Relaxed structures from a DFT study of interstitial H near the interface of Al2SiO5 on GaN(0001)

They can include metastable forms and reference structures, such as a clean host or a free molecule. Learned potentials proposed many of the starting structures, and made any amorphous part.

A periodic cell (Al30Ga75H5N75O76Si15, net moment 1 μB), relaxed in r2SCAN:
276
Lattice="11.4785 0 0 -0.4415 11.47 0 0.5053 -0.5656 23.5528" pbc="T T T"
N 3.591 0.923 0.021
N 7.24 8.607 0.035
N 0.996 10.134 0.029
N 0.474 1.663 0.059
N 2.701 3.963 0.08
N 8.079 5.551 0.068
N 10.283 7.844 0.051
N 9.384 10.871 0.069
Ga 8.459 0.719 0.501
Ga 5.387 1.495 0.491
Ga 3.641 7.532 0.542
Ga 7.574 3.735 0.556
Ga 4.514 4.516 0.576
Ga 1.422 5.294 0.631
Ga 9.878 6.005 0.61
Ga 6.701 6.826 0.623
Ga 5.85 9.832 0.564
Ga 2.819 10.555 0.59
Ga 2.25 2.191 0.688
Ga 10.694 3.001 0.658
Ga 0.586 8.329 0.651
Ga 8.939 9.079 0.719
Ga -0.329 11.376 0.715
N 8.475 0.681 2.479
N 5.401 1.441 2.47
N 7.601 3.736 2.517
N 4.516 4.493 2.546
N 3.621 7.553 2.531
N 5.851 9.874 2.526
N 2.761 10.611 2.55
N 2.297 2.187 2.611
N 10.694 2.974 2.597
N 1.431 5.289 2.579
N 9.83 6.032 2.566
N 6.728 6.804 2.577
N 0.566 8.325 2.582
N 8.951 9.092 2.634
N -0.341 11.371 2.63
Ga 6.718 0.18 3.167
Ga 3.65 0.917 3.192
Ga 0.534 1.692 3.249
Ga 8.913 2.46 3.176
Ga 5.836 3.221 3.164
Ga 2.757 3.991 3.193
Ga 11.147 4.762 3.217
Ga 8.05 5.52 3.184
Ga 4.952 6.281 3.172
Ga 1.888 7.056 3.232
Ga 10.279 7.808 3.231
Ga 7.16 8.586 3.206
Ga 4.084 9.333 3.177
Ga 1.008 10.106 3.233
Ga 9.355 10.889 3.223
N 6.724 0.17 5.131
N 8.928 2.452 5.136
N 5.839 3.219 5.126
N 8.054 5.513 5.146
N 4.954 6.279 5.133
N 4.078 9.338 5.142
N 3.637 0.919 5.152
N 0.544 1.682 5.195
N 2.75 3.98 5.154
N 11.149 4.751 5.165
N 1.876 7.052 5.179
N 10.274 7.816 5.18
N 7.162 8.58 5.16
N 0.994 10.108 5.182
N 9.371 10.876 5.17
Ga 11.579 -0.104 5.827
Ga 8.487 0.674 5.787
Ga 5.396 1.442 5.776
Ga 2.317 2.197 5.805
Ga 10.694 2.966 5.783
Ga 7.602 3.725 5.769
Ga 4.517 4.5 5.772
Ga 1.439 5.262 5.793
Ga 9.822 6.027 5.782
Ga 6.714 6.787 5.771
Ga 3.651 7.555 5.796
Ga 0.562 8.33 5.827
Ga 8.93 9.086 5.795
Ga 5.834 9.853 5.787
Ga 2.761 10.606 5.815
N 8.501 0.664 7.743
N 5.382 1.447 7.732
N 10.704 2.963 7.741
N 7.605 3.717 7.738
N 4.509 4.5 7.734
N 1.441 5.263 7.748
N 9.833 6.025 7.736
N 6.711 6.779 7.731
N 3.653 7.546 7.748
N 5.83 9.85 7.749
N 11.57 -0.115 7.799
N 2.308 2.189 7.779
N 0.574 8.34 7.787
N 8.934 9.076 7.755
N 2.75 10.597 7.785
Ga 6.718 0.179 8.337
Ga 8.055 5.519 8.316
Ga 3.636 0.903 8.402
Ga 0.529 1.676 8.385
Ga 8.947 2.445 8.354
Ga 5.819 3.23 8.357
Ga 2.756 3.988 8.385
Ga 11.16 4.745 8.351
Ga 4.952 6.268 8.409
Ga 1.898 7.045 8.392
Ga 10.281 7.815 8.366
Ga 7.16 8.562 8.363
Ga 4.071 9.313 8.424
Ga 9.355 10.847 8.425
Ga 0.995 10.12 8.475
N 6.709 0.209 10.27
N 8.964 2.45 10.332
N 5.814 3.244 10.334
N 11.176 4.741 10.32
N 8.078 5.513 10.273
N 1.912 7.038 10.336
N 10.314 7.801 10.314
N 7.149 8.536 10.313
N 3.625 0.893 10.383
N 0.504 1.667 10.363
N 2.746 3.984 10.362
N 4.953 6.241 10.386
N 4.072 9.281 10.385
N 9.314 10.83 10.418
N 0.983 10.149 10.508
Ga 7.606 3.735 10.781
Ga 9.846 6.029 10.836
Ga 5.382 1.437 10.914
Ga 2.282 2.186 10.881
Ga 10.716 2.985 10.947
Ga 6.725 6.753 10.913
Ga 5.846 9.859 10.879
Ga 8.441 0.676 10.955
Ga 4.491 4.492 11.045
Ga 1.449 5.284 10.953
Ga 0.595 8.303 10.952
Ga 8.912 8.997 11.017
Ga 11.489 -0.088 11.06
Ga 3.652 7.513 11.125
Ga 2.818 10.571 11.123
H 8.972 8.631 12.504
O 6.025 10.322 12.593
O 7.675 3.582 12.706
O 9.837 5.742 12.725
O 6.882 6.394 12.741
O 5.362 1.76 12.8
O 2.176 2.138 12.753
O 0.988 8.143 12.777
O 11.065 0.379 12.926
O 8.318 1.013 12.854
O 11.016 3.17 12.909
O 4.171 4.158 12.931
O 1.224 5.436 12.869
O 3.607 7.084 12.922
O 3.325 10.427 12.894
H 8.599 3.399 12.955
Al 0.573 1.793 13.524
Al 6.97 1.989 13.485
Al 11.181 4.846 13.49
Al 3.793 2.262 13.612
Al 8.322 5.781 13.631
Al 2.158 6.682 13.787
Al 9.51 0.173 13.912
Si 6.421 10.09 14.094
O 8.109 10.104 14.055
Si 0.557 8.819 14.187
Al 6.262 7.082 14.315
O 10.491 8.902 14.444
O 1.325 10.211 14.426
Si 2.862 10.803 14.374
Si 4.257 4.773 14.462
O 3.396 0.904 14.638
O 8.075 7.184 14.712
O 5.869 8.694 14.664
O 8.725 4.583 14.841
O 5.526 5.623 14.883
Al 8.858 8.739 14.929
O 6.433 -0.205 15.098
O 7.085 2.474 15.081
O 4.054 3.261 15.147
O 2.932 5.53 15.107
O 1.146 7.549 15.103
O 0.742 1.75 15.201
O 11.187 5.253 15.267
O 9.681 0.776 15.486
O 3.549 10.301 15.838
Si 9.746 4.775 16.02
Al 0.103 6.759 16.456
O 8.735 9.373 16.48
Al 5.601 -0.332 16.634
Al 1.043 0.816 16.562
Si 6.638 2.47 16.582
O 5.269 1.552 16.82
Al 3.575 2.436 16.772
O 10.081 3.368 16.796
O 1.788 3.523 16.946
O 9.679 6.128 16.947
O 0.749 10.571 16.854
Al 9.465 1.405 17.038
Al 2.789 5.075 16.979
O 6.594 3.923 17.224
O 2.662 0.987 17.304
O 1.464 6.193 17.436
O 11.15 8.149 17.421
Al 2.65 10.652 17.392
O 7.727 1.606 17.503
Al 11.71 3.247 17.647
O 3.887 6.626 17.683
O 6.711 6.803 17.707
O 6.528 10.164 17.733
O 3.999 3.907 17.771
O 11.303 1.406 17.864
Si 8.145 9.76 17.876
Si 0.378 9.436 17.972
Al 8.42 6.749 18.245
O 2.016 9.076 18.199
O 4.207 10.836 18.202
O 9.327 -0.215 18.302
Si 5.324 6.919 18.507
Al 2.415 7.346 18.461
Al 5.558 4.098 18.61
O 8.413 8.467 18.826
O 11.299 4.127 19.081
O 4.965 8.329 19.239
Al 5.433 10.087 19.209
O 11.221 10.224 19.192
Al 10.75 0.194 19.264
O 9.172 2.545 19.34
O 8.818 5.312 19.263
Al 7.547 1.73 19.377
O 5.392 5.611 19.539
O 6.205 2.821 19.628
Si 9.761 4.081 19.62
O 7.065 0.091 19.962
O 2.063 6.963 20.058
O 10.687 0.922 20.913
O 5.343 10.023 21.073
O 10.135 3.787 21.244
O 1.736 -0.376 21.286
O 7.699 2.001 21.311
O 1.423 2.569 21.298
O 2.33 4.729 21.304
O 9.384 7.313 21.28
O 6.354 7.508 21.332
O 8.037 9.863 21.323
O 4.618 2.628 21.401
O 0.235 8.64 21.435
O 2.929 9.047 21.35
Si 6.252 2.943 21.505
O 6.706 4.488 21.482
Al 5.678 5.884 21.508
O 0.255 6.009 21.451
Si 2.435 6.355 21.497
O 4.061 6.686 21.491
Al 4.607 8.444 21.542
Si 6.747 10.803 21.473
Al 9.453 2.139 21.577
Al 0.464 4.231 21.583
Al 7.93 8.147 21.691
Al 0.843 0.994 21.761
Al 3.056 3.208 21.788
Si 10.868 7.311 21.846
Si 1.518 9.589 21.809
H 4.046 0.356 22.552
H 8.541 4.998 22.6
H 9.894 10.228 22.602
N 7.179 -0.338 23.241
N 9.472 1.933 23.448
N 6.324 2.691 23.4
N 2.317 6.521 23.36
N 11.693 4.165 23.51
N 5.479 5.717 23.52
N 4.631 8.736 23.492

A periodic cell (Al30Ga75H5N75O76Si15, charge -1), relaxed in r2SCAN:
276
Lattice="11.4785 0 0 -0.4415 11.47 0 0.5053 -0.5656 23.5528" pbc="T T T"
N 3.592 0.925 0.021
N 7.244 8.612 0.024
N 1.001 10.136 0.034
N 0.474 1.665 0.056
N 2.702 3.965 0.073
N 8.082 5.555 0.067
N 10.29 7.846 0.057
N 9.388 10.874 0.07
Ga 8.462 0.725 0.498
Ga 5.388 1.499 0.494
Ga 7.574 3.737 0.544
Ga 3.645 7.534 0.533
Ga 10.691 3.005 0.645
Ga 4.515 4.518 0.574
Ga 1.421 5.294 0.622
Ga 9.883 6.004 0.606
Ga 6.703 6.832 0.612
Ga 5.853 9.833 0.556
Ga 2.825 10.554 0.587
Ga 2.25 2.195 0.684
Ga 0.592 8.331 0.654
Ga 8.94 9.081 0.714
Ga -0.325 11.38 0.715
N 8.476 0.689 2.474
N 5.4 1.448 2.471
N 7.602 3.743 2.507
N 4.513 4.502 2.542
N 3.619 7.562 2.525
N 5.851 9.881 2.52
N 2.761 10.62 2.546
N 2.297 2.194 2.605
N 10.695 2.982 2.587
N 1.43 5.297 2.571
N 9.831 6.041 2.561
N 6.728 6.813 2.568
N 0.567 8.335 2.585
N 8.952 9.101 2.628
N -0.34 11.379 2.63
Ga 6.718 0.188 3.166
Ga 3.648 0.926 3.195
Ga 8.914 2.47 3.172
Ga 5.836 3.232 3.16
Ga 2.753 3.999 3.192
Ga 11.146 4.77 3.214
Ga 8.049 5.529 3.178
Ga 4.952 6.292 3.167
Ga 1.888 7.063 3.233
Ga 10.277 7.818 3.232
Ga 7.162 8.594 3.203
Ga 4.082 9.342 3.174
Ga 1.009 10.117 3.24
Ga 9.355 10.898 3.224
Ga 0.534 1.702 3.251
N 6.724 0.183 5.12
N 3.633 0.934 5.147
N 8.929 2.467 5.122
N 5.835 3.236 5.112
N 2.741 3.992 5.145
N 8.05 5.528 5.131
N 4.95 6.298 5.122
N 7.163 8.594 5.149
N 4.071 9.354 5.133
N 0.543 1.697 5.191
N 11.145 4.766 5.155
N 1.871 7.066 5.175
N 10.27 7.833 5.176
N 0.992 10.125 5.185
N 9.37 10.893 5.164
Ga 11.574 -0.086 5.841
Ga 8.487 0.693 5.793
Ga 5.396 1.458 5.776
Ga 2.317 2.211 5.818
Ga 10.693 2.981 5.788
Ga 7.601 3.74 5.766
Ga 4.51 4.517 5.765
Ga 1.433 5.275 5.799
Ga 9.816 6.04 5.784
Ga 6.712 6.801 5.773
Ga 3.646 7.573 5.8
Ga 0.557 8.346 5.835
Ga 8.928 9.106 5.804
Ga 5.831 9.865 5.782
Ga 2.76 10.625 5.828
N 8.499 0.692 7.729
N 5.386 1.466 7.711
N 10.707 2.985 7.729
N 7.601 3.733 7.709
N 4.492 4.527 7.705
N 1.432 5.284 7.742
N 9.825 6.043 7.723
N 6.705 6.795 7.718
N 3.641 7.572 7.742
N 5.824 9.857 7.721
N 11.565 -0.09 7.8
N 2.312 2.207 7.782
N 0.565 8.365 7.785
N 8.93 9.106 7.753
N 2.751 10.624 7.789
Ga 6.718 0.188 8.336
Ga 8.046 5.524 8.332
Ga 3.659 0.932 8.434
Ga 0.528 1.702 8.405
Ga 8.942 2.476 8.377
Ga 5.812 3.259 8.354
Ga 2.751 4.012 8.395
Ga 11.148 4.767 8.366
Ga 4.942 6.287 8.406
Ga 1.887 7.065 8.398
Ga 10.267 7.83 8.376
Ga 7.154 8.581 8.366
Ga 4.073 9.335 8.435
Ga 0.992 10.148 8.486
Ga 9.34 10.885 8.457
N 6.7 0.168 10.225
N 8.995 2.505 10.307
N 5.76 3.315 10.267
N 11.164 4.774 10.316
N 8.062 5.522 10.251
N 1.889 7.065 10.33
N 10.294 7.818 10.309
N 7.147 8.556 10.301
N 3.669 0.932 10.395
N 0.52 1.695 10.366
N 2.722 4.018 10.36
N 4.926 6.28 10.363
N 4.065 9.305 10.39
N 9.296 10.885 10.426
N 0.985 10.18 10.497
Ga 2.308 2.206 10.89
Ga 7.57 3.732 10.899
Ga 9.809 6.04 10.869
Ga 6.718 6.766 10.893
Ga 0.57 8.333 10.947
Ga 5.852 9.878 10.894
Ga 8.383 0.769 11.047
Ga 5.48 1.497 10.998
Ga 10.71 3.013 10.968
Ga 4.481 4.523 11.039
Ga 1.424 5.311 10.967
Ga 8.902 9.043 11.013
Ga 11.48 -0.056 11.066
Ga 3.632 7.539 11.12
Ga 2.831 10.62 11.123
H 7.116 1.996 11.614
H 9.032 8.709 12.498
O 6.079 10.357 12.605
O 7.565 3.906 12.749
O 9.796 5.709 12.728
O 6.853 6.467 12.688
O 2.212 2.112 12.755
O 0.918 8.18 12.761
O 5.331 1.79 12.879
O 11.092 3.164 12.886
O 4.132 4.21 12.912
O 1.184 5.455 12.874
O 3.552 7.118 12.906
O 3.315 10.472 12.903
O 11.167 0.33 12.95
O 8.501 1.034 12.956
Al 7.118 2.222 13.295
Al 0.61 1.794 13.526
Al 11.132 4.837 13.495
Al 8.186 5.444 13.528
Al 3.804 2.227 13.641
Al 2.154 6.651 13.802
Al 9.597 0.107 13.962
Si 6.468 10.079 14.108
O 8.153 10.055 14.096
Si 0.539 8.811 14.195
Al 6.338 7.057 14.288
Si 4.277 4.77 14.444
Si 2.856 10.803 14.395
O 10.489 8.879 14.534
O 1.332 10.185 14.457
O 5.916 8.661 14.633
O 3.358 0.901 14.705
O 8.107 7.025 14.668
O 8.768 4.484 14.9
O 5.554 5.609 14.855
Al 8.833 8.604 14.916
O 7.113 2.376 15.009
O 4.062 3.263 15.142
O 2.953 5.526 15.112
O 1.155 7.535 15.091
O 6.481 -0.285 15.172
O 0.772 1.797 15.209
O 11.209 5.242 15.284
O 9.859 0.629 15.566
O 3.553 10.288 15.855
Si 9.778 4.754 16.046
Al 0.108 6.752 16.445
Si 6.68 2.43 16.502
O 8.651 9.168 16.507
Al 5.605 -0.366 16.646
Al 1.036 0.821 16.552
Al 3.613 2.404 16.748
O 5.303 1.526 16.815
O 10.117 3.36 16.871
O 0.753 10.579 16.878
Al 9.508 1.376 17.029
O 1.787 3.527 16.992
Al 2.794 5.056 16.966
O 9.714 6.111 16.979
O 6.623 3.876 17.179
O 2.661 0.99 17.321
O 1.476 6.188 17.43
O 11.172 8.139 17.433
Al 2.65 10.66 17.399
O 7.776 1.597 17.486
Al 0.252 3.237 17.714
O 4.025 3.895 17.743
O 3.9 6.625 17.695
O 6.718 6.792 17.733
O 6.533 10.122 17.776
O 11.316 1.391 17.909
Si 8.143 9.693 17.89
Si 0.395 9.428 17.98
Al 8.438 6.744 18.236
O 2.033 9.071 18.202
O 4.209 10.825 18.221
O 9.348 -0.285 18.294
Al 2.418 7.338 18.45
Si 5.328 6.906 18.524
Al 5.589 4.084 18.559
O 8.417 8.437 18.899
O 11.321 4.1 19.174
Al 5.434 10.073 19.22
O 11.248 10.196 19.22
Al 10.757 0.152 19.265
Al 7.541 1.719 19.348
O 8.82 5.303 19.273
O 4.963 8.309 19.286
O 9.166 2.533 19.417
O 5.399 5.582 19.539
O 6.218 2.825 19.621
Si 9.755 4.078 19.654
O 7.067 0.088 19.959
O 2.068 6.966 20.054
O 10.687 0.901 20.915
O 5.352 10.024 21.086
O 1.751 -0.374 21.298
O 7.672 1.967 21.331
O 1.425 2.562 21.295
O 10.112 3.799 21.284
O 2.331 4.724 21.295
O 9.394 7.303 21.296
O 6.362 7.494 21.334
O 8.044 9.875 21.337
O 4.619 2.613 21.396
O 0.241 8.642 21.447
O 2.936 9.043 21.356
Al 9.436 2.131 21.545
Si 6.252 2.932 21.495
Al 0.46 4.226 21.549
O 6.712 4.474 21.492
Al 5.682 5.869 21.491
O 0.272 6.014 21.457
Si 2.433 6.35 21.489
O 4.063 6.673 21.49
Al 4.616 8.432 21.517
Si 6.752 10.815 21.475
Al 7.938 8.151 21.666
Al 0.839 0.99 21.757
Al 3.058 3.204 21.779
Si 1.526 9.589 21.812
Si 10.879 7.311 21.854
H 4.048 0.359 22.554
H 8.552 5.001 22.6
H 9.896 10.234 22.604
N 7.18 -0.337 23.25
N 9.47 1.932 23.433
N 6.32 2.692 23.406
N 2.32 6.522 23.359
N 11.697 4.167 23.499
N 5.482 5.717 23.517
N 4.635 8.736 23.485

A periodic cell (Al30Ga75H5N75O76Si15, charge -1), relaxed in r2SCAN:
276
Lattice="11.4785 0 0 -0.4415 11.47 0 0.5053 -0.5656 23.5528" pbc="T T T"
N 3.584 0.924 0.017
N 7.236 8.609 0.028
N 0.995 10.135 0.03
N 0.467 1.665 0.051
N 2.692 3.965 0.075
N 8.072 5.556 0.064
N 10.282 7.848 0.053
N 9.38 10.873 0.065
Ga 8.457 0.726 0.492
Ga 5.38 1.496 0.489
Ga 7.567 3.737 0.541
Ga 3.636 7.536 0.534
Ga 10.684 3.006 0.639
Ga 4.503 4.519 0.574
Ga 1.413 5.297 0.624
Ga 9.874 6.006 0.599
Ga 6.692 6.831 0.614
Ga 5.845 9.832 0.555
Ga 2.818 10.554 0.585
Ga 2.242 2.194 0.681
Ga 0.584 8.332 0.651
Ga 8.933 9.081 0.713
Ga -0.332 11.379 0.708
N 8.467 0.688 2.467
N 5.392 1.447 2.463
N 7.591 3.745 2.503
N 4.503 4.504 2.539
N 3.611 7.564 2.526
N 5.842 9.881 2.517
N 2.756 10.618 2.543
N 2.291 2.194 2.602
N 10.687 2.982 2.58
N 1.422 5.299 2.57
N 9.823 6.042 2.553
N 6.716 6.816 2.567
N 0.559 8.333 2.58
N 8.944 9.099 2.626
N -0.347 11.378 2.621
Ga 5.823 3.231 3.15
Ga 6.709 0.188 3.159
Ga 3.642 0.925 3.191
Ga 0.526 1.701 3.239
Ga 8.905 2.47 3.163
Ga 2.744 4.002 3.19
Ga 11.138 4.771 3.208
Ga 8.043 5.534 3.168
Ga 4.942 6.292 3.168
Ga 1.88 7.063 3.234
Ga 10.271 7.816 3.228
Ga 7.152 8.597 3.201
Ga 4.077 9.342 3.177
Ga 1.003 10.115 3.231
Ga 9.348 10.897 3.215
N 6.712 0.185 5.113
N 3.63 0.931 5.144
N 8.914 2.469 5.111
N 5.815 3.233 5.1
N 2.733 3.998 5.142
N 11.137 4.764 5.145
N 8.044 5.541 5.117
N 4.941 6.297 5.123
N 7.151 8.602 5.149
N 4.068 9.354 5.138
N 0.537 1.696 5.176
N 1.863 7.063 5.177
N 10.266 7.829 5.171
N 0.987 10.12 5.172
N 9.363 10.889 5.151
Ga 7.579 3.754 5.731
Ga 11.571 -0.089 5.82
Ga 8.476 0.687 5.776
Ga 5.391 1.457 5.777
Ga 2.311 2.213 5.8
Ga 10.684 2.979 5.772
Ga 4.5 4.516 5.768
Ga 1.419 5.273 5.804
Ga 9.813 6.036 5.781
Ga 6.703 6.808 5.765
Ga 3.637 7.572 5.801
Ga 0.551 8.345 5.833
Ga 8.922 9.1 5.794
Ga 5.825 9.875 5.794
Ga 2.75 10.622 5.822
N 8.491 0.681 7.709
N 5.386 1.465 7.722
N 10.688 2.969 7.706
N 7.561 3.769 7.658
N 4.485 4.525 7.715
N 1.413 5.274 7.75
N 9.825 6.03 7.72
N 6.692 6.812 7.71
N 3.632 7.571 7.743
N 8.928 9.09 7.739
N 5.821 9.881 7.745
N 11.566 -0.098 7.769
N 2.313 2.211 7.753
N 0.56 8.361 7.782
N 2.739 10.62 7.78
Ga 8.893 2.497 8.298
Ga 8.037 5.543 8.304
Ga 6.728 0.207 8.371
Ga 3.639 0.929 8.408
Ga 0.527 1.695 8.377
Ga 5.808 3.261 8.351
Ga 2.739 4.007 8.394
Ga 11.131 4.729 8.39
Ga 4.936 6.291 8.402
Ga 1.876 7.058 8.402
Ga 10.268 7.817 8.372
Ga 7.151 8.59 8.364
Ga 4.063 9.338 8.434
Ga 9.351 10.873 8.419
Ga 0.978 10.147 8.489
N 8.817 2.575 10.18
N 8.049 5.579 10.23
N 6.752 0.242 10.297
N 0.566 1.68 10.301
N 5.767 3.284 10.297
N 11.135 4.682 10.342
N 1.883 7.047 10.334
N 10.305 7.787 10.307
N 7.143 8.581 10.3
N 3.656 0.917 10.37
N 2.727 4.013 10.362
N 4.929 6.275 10.36
N 4.071 9.313 10.383
N 9.32 10.84 10.376
N 0.968 10.176 10.494
Ga 7.549 3.822 10.819
Ga 5.418 1.472 10.926
Ga 2.296 2.202 10.882
Ga 9.825 6.004 10.858
Ga 6.707 6.802 10.898
Ga 5.859 9.91 10.9
Ga 8.537 0.807 10.98
Ga 10.617 2.86 11.027
Ga 4.474 4.523 11.039
Ga 1.394 5.281 10.96
Ga 0.572 8.33 10.952
Ga 8.917 9.024 10.995
Ga 11.462 -0.017 11.09
Ga 3.631 7.538 11.114
Ga 2.804 10.604 11.111
H 10.099 1.492 11.75
H 9.044 8.689 12.482
O 5.97 10.217 12.645
O 7.578 3.812 12.683
O 9.798 5.664 12.714
O 6.837 6.407 12.685
O 5.439 1.819 12.793
O 2.253 2.049 12.751
O 0.965 8.213 12.767
O 8.255 1.003 12.896
O 4.153 4.178 12.915
O 1.197 5.499 12.865
O 3.589 7.116 12.903
O 3.284 10.499 12.89
O 11.199 0.234 13.042
O 11.197 3.18 12.995
Al 7.095 2.249 13.409
Al 11.17 4.846 13.501
Al 8.192 5.411 13.498
Al 0.636 1.754 13.56
Al 3.863 2.232 13.603
Al 2.172 6.682 13.791
Al 9.519 0.168 13.891
O 8.15 10.072 14.044
Si 6.463 10.056 14.127
Si 0.563 8.832 14.203
Al 6.363 7.042 14.297
Si 4.282 4.768 14.446
Si 2.875 10.816 14.398
O 10.511 8.835 14.538
O 1.352 10.204 14.493
O 8.139 7.02 14.621
O 3.474 0.913 14.7
O 5.979 8.639 14.727
O 8.735 4.475 14.894
O 5.565 5.597 14.856
Al 8.84 8.614 14.872
O 7.076 2.432 15.079
O 4.089 3.257 15.134
O 2.956 5.521 15.103
O 1.19 7.554 15.096
O 6.479 -0.275 15.163
O 0.819 1.729 15.238
O 11.182 5.281 15.282
O 9.727 0.757 15.474
O 3.563 10.284 15.86
Si 9.75 4.773 16.033
Al 0.108 6.771 16.425
O 8.644 9.207 16.453
Al 5.613 -0.373 16.649
Al 1.066 0.82 16.612
Si 6.667 2.451 16.578
Al 3.627 2.387 16.729
O 5.308 1.524 16.854
O 10.102 3.38 16.861
O 0.759 10.577 16.907
Al 9.494 1.397 17.004
O 1.766 3.526 16.976
Al 2.78 5.046 16.958
O 9.675 6.119 16.974
O 6.612 3.9 17.236
O 2.69 0.981 17.34
O 1.465 6.184 17.42
O 11.168 8.139 17.437
Al 2.66 10.64 17.409
O 7.776 1.615 17.521
Al 11.711 3.254 17.701
O 4.006 3.882 17.739
O 3.891 6.618 17.695
O 6.706 6.789 17.741
Si 8.145 9.7 17.849
O 6.533 10.128 17.762
O 11.3 1.399 17.901
Si 0.391 9.422 17.999
O 9.355 -0.279 18.248
Al 8.426 6.742 18.235
O 2.029 9.061 18.217
O 4.215 10.812 18.227
Al 2.407 7.325 18.447
Si 5.316 6.902 18.526
Al 5.55 4.079 18.595
O 8.425 8.447 18.856
O 11.311 4.107 19.168
Al 5.445 10.065 19.218
O 11.231 10.195 19.23
Al 10.739 0.153 19.256
O 8.814 5.314 19.287
O 4.961 8.306 19.288
Al 7.536 1.726 19.376
O 9.158 2.545 19.444
O 6.194 2.813 19.638
O 5.373 5.583 19.551
Si 9.751 4.092 19.662
O 7.087 0.08 19.96
O 2.063 6.961 20.053
O 10.676 0.901 20.908
O 5.354 10.023 21.082
O 1.745 -0.371 21.294
O 7.661 1.968 21.34
O 1.413 2.564 21.294
O 10.112 3.811 21.291
O 2.326 4.723 21.298
O 9.389 7.304 21.291
O 6.357 7.49 21.335
O 2.931 9.048 21.35
O 8.044 9.863 21.338
O 4.604 2.607 21.408
O 0.237 8.643 21.443
Al 9.43 2.14 21.537
Si 6.236 2.929 21.506
O 6.696 4.472 21.494
Al 5.67 5.87 21.5
O 0.271 6.018 21.459
Si 2.424 6.35 21.492
O 4.053 6.678 21.496
Al 4.609 8.434 21.513
Si 6.756 10.807 21.475
Al 0.455 4.23 21.554
Al 7.931 8.142 21.677
Al 0.828 0.989 21.751
Al 3.045 3.202 21.784
Si 1.522 9.591 21.808
Si 10.873 7.314 21.85
H 4.038 0.358 22.55
H 8.537 5.002 22.597
H 9.887 10.23 22.599
N 7.176 -0.339 23.247
N 9.463 1.934 23.427
N 6.309 2.692 23.409
N 2.312 6.522 23.36
N 11.691 4.169 23.499
N 5.472 5.717 23.519
N 4.628 8.736 23.482
